We ran DFT-HSE06 on a regular Ga-O bond near the interface of amorphous Al2O3 on amorphous InGaZnO4 (2.3 Å into the amorphous InGaZnO4 from interface 1, total charge 0, reaction: among the atoms of Ga-O + HF, a step that breaks Ga-O and O-H and forms O-H) (remark: one path at one site in one model; not checked against measurements) and found that its energy of the initial state relative to the neutral site alone and HF in the gas is 0.03 eV and its energy of the final state relative to the neutral site alone and HF in the gas is -0.20 eV.
When a regular Zn-O bond near the interface of amorphous HfO2 on amorphous InGaZn4O7 (0.2 Å into the amorphous HfO2 from interface 1, total charge 0, reaction: among the atoms of Zn-O + HF, a step that breaks Zn-O, Zn-O, Hf-O, Hf-F, Hf-O, Hf-O, Hf-F, Hf-O and O-H and forms Ga-O, Hf-O, Hf-O, Hf-O, Hf-F, Hf-F and O-H) is calculated with r²SCAN+rVV10 (remark: one path at one site in one model; not checked against measurements), the energy of the initial state relative to the neutral site alone and HF in the gas is -1.44 eV and the energy of the final state relative to the neutral site alone and HF in the gas is -1.03 eV.